Cs$_{2}$C$_{2}$O$_{4}$ [P2$_{1}$/c, #14], H interstitial defect
functional: HSE
transition level above valence band (+1/-1): 3.14 eV
transition level below conduction band (+1/-1): 2.78 eV

rubidium titanium bromide RbTi$_{2}$Br$_{9}$ [P2/c, #13], native Ti interstitial
functional: HSE
remark: further charges may be stable
transition level above valence band (+3/+2): 0.78 eV
transition level below conduction band (+3/+2): 1.91 eV
transition level above valence band (+2/+1): 1.25 eV
transition level below conduction band (+2/+1): 1.44 eV
transition level above valence band (+1/0): 1.69 eV
transition level below conduction band (+1/0): 1.01 eV

Sb$_{2}$TeSe$_{2}$ [R3m, #160], F dopant on a Te site
functional: r2SCAN+rVV10 with HSE06 band edges
transition level above valence band (+1/-1): 0.52 eV
transition level below conduction band (+1/-1): 0.12 eV

MgRbAsI$_{6}$ [P312, #149], Ge dopant on an As site
functional: r2SCAN+rVV10 with HSE06 band edges
transition level above valence band (0/-1): 1.53 eV
transition level below conduction band (0/-1): 1.69 eV